According to r2SCAN with semicore states, an O atom (bonded to 2 In and 1 Ga at 1.80 to 2.20 Å) in low-density amorphous InGaZnO$_{4}$ (5.24 g/cm³) (pristine, quenched model 7) (remark: such values missed their lab check; a learned potential made the glass) has a ¹⁷O quadrupole coupling C_Q (eQV_zz/h) of 4.64 MHz.